r2SCAN+rVV10 run on an SnS-type monolayer of GeS, at +1% biaxial strain, uniform polarization reversal at fixed lattice, s is the path length over all atoms (remark: not checked against measurements) finished: polar cation displacement in the armchair direction at s = 0.23 Å = 0.60 Å, polar cation displacement in the armchair direction at s = 0.47 Å = 0.44 Å, polar cation displacement in the armchair direction at s = 0.72 Å = 0.27 Å, polar cation displacement in the armchair direction at s = 1.21 Å = 0.02 Å, polar cation displacement in the armchair direction at s = 1.57 Å = 0.00 Å
DD-RSH-CAM run on rhombohedral Sb2Te3 in R-3m, Cr on Sb's site (remark: a further charge may be stable; this method missed its lab check) finished: highest stable charge state = 0.00 e, lowest stable charge state q = -1 e
harmonic transition-state theory on optB88-vdW//rev-vdW-DF2 run on reaction AlCpCl2* → AlCpCl* + Cl* on Al/Ni-terminated NiAl(110) (remark: the same calculation in rev-vdW-DF2 missed its lab check on barriers) finished: log10 of the forward rate coefficient in s⁻¹ at 200 °C = 8.8, log10 of the forward rate coefficient in s⁻¹ at 300 °C = 9.5, log10 of the forward rate coefficient in s⁻¹ at 400 °C = 10.0, log10 kb (s⁻¹ per site, unit coverages) at 300 °C = 12.1, reactive sticking coefficient at 300 °C (log10) = 0.0
RPBE//r2SCAN+rVV10 run on Cl-passivated Ge(001)-(2×1), reaction SiCl2(g) + Cl* → SiCl3* (insertion in a surface bond) at a surface Ge atom, in-plane supercell area 2.56 nm² (remark: not checked against measurements) finished: adsorption energy before reaction, E(adsorbed) − E(separated) = 0.17 eV, overall reaction energy, from the separated reactants to the product = -0.84 eV
HSE06-D3(BJ) on r2SCAN+rVV10 geometries run on one molecule of N2 on freestanding holey graphene with one carbon hexagon removed and the 6 C atoms bordering the hole exchanged for N (remark: r2SCAN+rVV10 missed its lab check on the few such cases measured) finished: adsorption energy (in its physisorption well on the way in, negative if bound) = -0.174 eV, adsorption energy (in its physisorption well on the way out, negative if bound) = -0.100 eV
transition-state theory on optB88-vdW//r2SCAN+rVV10 (no better than guessing on published processes) run on Ru(0001) (bare) versus SiOCH, represented by methylated amorphous SiO2 with 2.8 Si–CH3 and 1.4 OH per nm², initial uptake of bis(cyclopentadienyl)ruthenium after the inhibitor acetic acid (100 Pa; a full layer wherever it stays), precursor pressure of 10 Pa (remark: r2SCAN+rVV10 missed its lab check on sticking probabilities; first steps on ideal surfaces, not a film's selectivity; one patch of a glass that a learned potential made; the slab may have a lower form; this approach missed its lab check on selectivity; uptake on Ru(0001) may be too low) finished: log10 uptake rate on Ru(0001) minus log10 uptake rate on SiOCH at 150 °C = -46.2, log10 uptake rate on Ru(0001) minus log10 uptake rate on SiOCH at 250 °C = -38.3, log10 uptake rate on Ru(0001) minus log10 uptake rate on SiOCH at 350 °C = -32.7
ωB97M-V/SMD//B3LYP-D4 run on wet-etch step in which HF and H3O⁺ in water jointly break the Si-O bond of the SiO2 cluster model SiF3-OSiH3, reactants plus 3 explicit H2O, preformed etchant complex conc. 1 M, associative mechanism (remark: this method missed its lab check) finished: ΔGPC relative to isolated reactants (T = 25 °C) = 29.9 kJ/mol
rev-vdW-DF2//r2SCAN+rVV10 run on model SiOCH: methylated a-SiO2, 2.8 Si-CH3 nm⁻², 1.4 OH nm⁻², tricarbonyl(2,3-dimethylbutadiene)ruthenium adsorbed on a full inhibitor layer of acetic acid (bound by AcOH + OH* → C2H3O2* + H2O; 0.7 per nm²), in-plane cell area 1.45 nm² (remark: not checked against measurements; one patch of a glass that a learned potential made; the slab may have a lower form) finished: molecular adsorption energy (negative if bound) = -0.51 eV
r2SCAN+rVV10 run on tetragonal (P42/nmc) Hf0.5Zr0.5O2 with Ge on 18.8% of the cation sites, stress-free, one quasi-random Hf13Zr13Ge6O64 cell (remark: the tetragonal cell is distorted, and is tetragonal only on average) finished: average effective coordination number of Ge = 4.8, mean bond length around Ge = 1.850 Å, average effective coordination number of Hf = 6.2, mean bond length around Hf = 2.112 Å, average effective coordination number of Zr = 6.2, mean bond length around Zr = 2.125 Å
HSE06 hybrid DFT run on V_O near the a-SiO2/a-InGaZnO4 interface, model 2, 1.8 Å into the amorphous SiO2 from interface 1, total charge 0, reaction: among the atoms of Si-Si + H2S, a step that breaks In-O, In-O, In-O, Zn-O, O-H, Si-S and S-H and forms Ga-O, In-O, In-O, In-O, In-O, In-S, Zn-S, Zn-O, O-H, Si-S and Si-H (remark: one path at one site in one model; may include a change elsewhere in the stack; not checked against measurements) finished: relative energy of the final state (zero: separated neutral site and H2S gas molecule) = -3.01 eV
r2SCAN meta-GGA run on In-Ga-Zn oxide (amorphous, 2:1:2 metal atomic ratio), O atom (neighbours Zn at 1.99 Å (which has 4 O), In at 2.10 Å (5 O), In at 2.17 Å (6 O), In at 2.18 Å (5 O); 2.84 Å from the defect) at an O vacancy (charge +1; the missing O was bonded to 2 In and 1 Zn; nearest metals In at 2.0 Å, In at 2.1 Å, Zn at 2.3 Å, Zn at 2.9 Å and Ga at 3.6 Å) (remark: not checked against measurements; a learned potential made the glass; it may ionize in a larger cell; this form is never the stable one in HSE06) finished: A_iso(¹⁷O) = -66.0 MHz, principal value of A(¹⁷O) with the smallest magnitude = -59.0 MHz, principal value of A(¹⁷O) with the second-largest magnitude = -59.3 MHz, ¹⁷O hyperfine coupling Azz (largest-magnitude principal value) = -79.6 MHz
optB88-vdW//r2SCAN+rVV10 run on a-Si3N4 with an areal density of 4.3 per nm² for NH2 and 4.3 per nm² for NH, reaction N-H* + Mo(MeCp)(CO)2(NO) → N-Mo(CO)2(NO)* + MeCpH (Mo(MeCp)(CO)2(NO) = dicarbonyl(methylcyclopentadienyl)(nitrosyl)molybdenum) at a full inhibitor layer of acetylacetone (enol) (bound by Hacac + NH2* → C5H7O2* + NH3; 3.4 per nm²), in-plane cell area 1.16 nm² (remark: not checked against measurements; from a constrained structure, not a true saddle; its edge-sharing tetrahedra may be unusually reactive; one patch of a glass that a learned potential made; the slab has a lower form) finished: ETS relative to the separated reactants = 5.01 eV, activation barrier from the adsorbed state = 5.83 eV, transition-state destabilization by the inhibitor (positive if raised), inhibited minus uninhibited surface at their respective best sites = 4.56 eV
r2SCAN+rVV10 run on hydroxylated m-HfO2(-111) with 2.3 terminal and 2.3 bridging OH groups per nm², reaction O-H* + Ir(acac)3 → O-Ir(acac)2* + Hacac (first ligand exchange), in-plane supercell area 1.31 nm² (remark: a structure isn't fully relaxed) finished: zero-point correction to ΔE_rxn, from the separated reactants to the separated products = -0.02 eV
HSE06 on r2SCAN geometries run on amorphous In-Ga-Zn oxide (In:Ga:Zn = 2:1:1), Zn atom (bonded to 4 O; 3.53 Å from the defect) at interstitial H (charge -1; as a hydroxyl; nearest metals Zn at 2.4 Å, Zn at 2.5 Å, In at 2.6 Å, In at 2.8 Å and In at 3.0 Å) (remark: such values missed their lab check; a learned potential made the glass; metals trap two of the electrons, and in HSE06 such forms are almost never as stable as charge +1) finished: ⁶⁷Zn quadrupole coupling constant (C_Q) = -14.0 MHz
optB88-vdW//rev-vdW-DF2 run on Mo(cyclo[C(CHCH3)CHCHCHCHCH]) on the Mo(321) surface (remark: the same calculation in rev-vdW-DF2 missed its lab check) finished: ΔEf (vs. Mo(s), CH4(g), H2(g)) = 5.44 eV
r2SCAN+rVV10 run on InEt3 adsorbed on bare β-Ga2O3(010), coverage 0.73 per nm², intact (remark: partly dissociated, with a bond stretched by over 18%; the surface is metastable, as it has a lower form; at best metastable, as a reacted form is lower in r2SCAN+rVV10; a bond of the surface opens) finished: energy cost of deforming the surface to its adsorbed geometry = 1.54 eV, adsorbate strain energy (distortion/interaction analysis) = 2.47 eV, interaction energy (E_int) of the distorted fragments, adsorbate and surface = -6.59 eV, non-local dispersion part of the adsorption energy = -0.55 eV
r2SCAN+rVV10 run on a-TiO2 with an OH site density of 4.1 sites/nm², bis(ethylcyclopentadienyl)ruthenium adsorbed on a full inhibitor layer of bis(dimethylamino)dimethylsilane (bound by SiMe2(NMe2)2 + H* → SiC4H12N* + C2H7N; 2.0 per nm²), in-plane cell area 1.46 nm² (remark: one patch of a glass that a learned potential made) finished: d_min(H_molecule–N_inhibitor) = 2.47 Å, height of the precursor Ru atom above the topmost heavy atom of the undisturbed layer = 0.9 Å, Bader charge of the adsorbate = 0.00 e
rev-vdW-DF2 run on subsurface interstitial H under the Si-terminated NiSi2(111) surface, the most weakly bound atom of an adsorbed layer of 9.8 H atoms/nm² (5 per cell), with the others left on the surface, most stable site up to 2.58 Å deep (remark: this method missed its lab check on pure metals) finished: E_rel with respect to H_ads = 1.09 eV
ωB97M-V//PBE0-D3(BJ) run on gas-phase reaction CoCp2 + NH3 → CoCp(NH2) + CpH (remark: not checked against measurements; unsure, as CCSD(T) disagrees; a ground state's spin is unsure) finished: heat of reaction at 298 K (ΔH, negative if exothermic) = 120.1 kJ/mol, ΔrG (298 K, 1 bar) = 103 kJ/mol, ΔrG (500 K, 1 bar) = 91 kJ/mol, ΔrG (700 K, 1 bar) = 78 kJ/mol
optB88-vdW//rev-vdW-DF2 run on reaction RuO4* → RuO3* + O* on Al-terminated RuAl(100) precovered with 16.7 O per nm², slab cell with a surface area of 1.07 nm² (remark: the same calculation in rev-vdW-DF2 missed its lab check on clean surfaces' barriers; the surface itself rearranges; the layer rearranges into a lower form than its reference; an adsorbed state may be short-lived; the layer has a lower arrangement that the search missed; a reactant or product has no intact minimum) finished: reverse Ea relative to isolated adsorbed products = 2.44 eV
ωB97M-V/SMD//B3LYP-D4 with 12 explicit outer waters and a learned potential's vibrations run on the aqueous conversion of [Ba(C2H3O2)(H2O)7]⁺ (dodecahedral, singlet, ligand bound by 1 carboxyl O) to [Ba(C2H3O2)(H2O)8]⁺ (capped square antiprismatic, singlet, ligand bound by 1 carboxyl O), balanced by liquid water; ligand, in any protonation state: acetate (remark: not checked against measurements; unsure by about 10 kJ/mol) finished: standard-state Gibbs free energy change (25 °C) = 4.0 kJ/mol
(RPA+rSE)@PBEsol//r2SCAN+rVV10 run on (0001) surface of AlN, three quarters of its topmost aluminum atoms capped by NH2 and the remainder by NH3, after exchanging 3.0 NH2 per square nanometer for bromine, reaction NH2(surface) + HBr(g) → Br(surface) + NH3(g), 1.00 nm² slab cell (remark: not checked against measurements; a rebuilt layer, which a real surface needn't reach; the polar slab has an unscreened field) finished: cumulative average reaction energy up to this coverage, starting from zero = -0.83 eV
DD-PBE0 on HSE06 geometries run on c-Si, substitutional chromium impurity, charge -1, spin 3/2, about C3v symmetry, nucleus: Si with 4 Si at 2.33 to 2.36 Å, 4.01 Å from the atom with the most spin, mean of 3 alike (remark: the isotropic part lacks core polarization) finished: isotropic HFCC of ²⁹Si = -13.8 MHz, ²⁹Si anisotropic hyperfine parameter b (with A∥ = a + 2b) = -1.00 MHz
CCSD(T)//ωB97X-D3(BJ) run on SiF2I → SiFI + F (gas phase) (remark: not checked against measurements) finished: bond cleavage energy at 0 K = 4.66 eV
PBEsol ΔSCF on r2SCAN+rVV10 geometries run on clean W(110), Hf atom (bonded to 4 F, and to W of the surface) of intact adsorbed HfF4, 0.88 nm⁻² coverage (remark: not checked against measurements; less sure for a transition metal in a compound) finished: ΔEB(Hf 4f7/2) relative to Hf bound to 4 F in HfF4(g), with the adsorbate-free work function φ added to the Fermi-referenced EB = -4.42 eV
ωB97M-V//ωB97X-D3(BJ) run on gas-phase dissociative electron attachment e⁻ + RhCp(CNMe) → RhCp⁻ + CNMe, CNMe: methyl isocyanide (remark: not checked against measurements; a ground state's spin is unsure) finished: minimum energy thermochemically required for the reaction at 0 K = 1.17 eV
r2SCAN+rVV10 run on clean Ru(0001), reaction Ru(tmm)(CO)3 → Ru(tmm)(CO)2* + CO* (Ru(tmm)(CO)3 = tricarbonyl(trimethylenemethane)ruthenium) at a full inhibitor layer of pyridine (bound by pyridine → pyridine*; 2.5 per nm²), less one molecule per cell,, in-plane cell area 1.57 nm² finished: shorter reacting Ru–C bond distance at the saddle point = 2.02 Å, longer reacting Ru-C distance at the transition state = 2.54 Å, saddle-point distance dTS between the reacting Ru atoms = 2.65 Å
ωB97M-V//ωB97X-D3(BJ) run on unimolecular decomposition of isolated Ir(CO)⁺ to CO and Ir⁺ (remark: not checked against measurements; a ground state's spin is unsure) finished: dissociation energy at 0 K = 2.93 eV
rev-vdW-DF2 run on Ir(cyclo[CCHCHCHCH]) adsorbed on Al/Ir-terminated IrAl(110) finished: nearest-neighbour distance from adsorbate Ir to surface Ir = 2.45 Å, minimum adsorbate–surface Ir–Al distance = 2.56 Å, minimum adsorbate–surface C–Ir distance = 2.06 Å, longest Ir-C bond length in the adsorbate = 2.26 Å, length of the longest C-C bond within the adsorbed species = 1.47 Å
ωB97M-V//ωB97X-D3(BJ) run on gaseous ScO(OH), name: hydroxooxoscandium finished: contribution of scandium 4s atomic orbitals to the molecular orbital holding the excess electron in the relaxed anion = 59 %, contribution of scandium 3d atomic orbitals to the molecular orbital holding the excess electron in the relaxed anion = 8 %, weight of the relaxed anion's excess-electron orbital outside the span of the occupied free-atom shells = 30 %, excess-electron orbital RMS radius (optimised anion) = 2.6 Å
HSE06 ΔSCF run on Al0.25Ga0.75N with Si3N4 films on its polar faces, Si atom (bonded to 5 N at 1.81 to 1.92 Å; 3.1 Å into the amorphous Si3N4 from the interface at the N face (000-1) of Al0.25Ga0.75N) in a stack (remark: atoms' shifts narrowly missed their lab check; one small model of the interface; the frozen core made Si's shifts 12% too large in test molecules) finished: Si 2p chemical shift from the average binding energy in the bulk-like region of the amorphous Si3N4 = 0.29 eV
HSE06-D3(BJ)//r2SCAN+rVV10 run on hydroxylated m-ZrO2(-111) with 4.5 × 10¹⁴ bridging OH/cm², reaction [C6H6N]* + MoCl5 → Cl* + [C6H6N]MoCl4 at a full inhibitor layer of aniline (bound by aniline + OH* → C6H6N* + H2O; 2.3 per nm²), less one molecule per cell,, in-plane cell area 1.33 nm² (remark: not checked against measurements; in the adsorbed product the ligand only bridges to the surface; other bonds change too) finished: ΔE_rxn (separated reactants → adsorbed products) = -2.41 eV